DFT results

We ran HSE06 on substitutional Cl on the O site adjacent to H at an interstitial site in α-Al2O3 (R-3c) (charge +1, spin 1/2, about C1 symmetry, nucleus: Cl with 4 Al at 2.14 to 2.26 Å, part of the defect, 3.64 Å from the atom with the most spin) (remark: this charge is never the stable one; the isotropic part lacks core polarization; in a test radical the isotropic part was over 25% off the all-electron value) and found that its ³⁵Cl principal hyperfine coupling constant of smallest magnitude is -0.22 MHz, its ³⁵Cl A-tensor eigenvalue with the middle absolute value is -0.48 MHz and its ³⁵Cl HFC tensor principal component (largest in magnitude) is -0.51 MHz.
We ran HSE06 on Cl on C's site next to a vacancy of Si in 4H-SiC (P63mc) (4H polytype, charge 0, spin 1/2, on the hexagonal site of C and the quasi-cubic site of Si, about C1 symmetry, nucleus: Cl with 3 Si at 2.26 to 2.28 Å, part of the defect, 3.02 Å from the atom with the most spin) (remark: the isotropic part lacks core polarization; in a test radical the isotropic part was over 25% off the all-electron value) and found that its ³⁵Cl principal hyperfine coupling constant of smallest magnitude is -3.09 MHz, its ³⁵Cl A-tensor eigenvalue with the middle absolute value is -5.05 MHz and its ³⁵Cl HFC tensor principal component (largest in magnitude) is -5.79 MHz.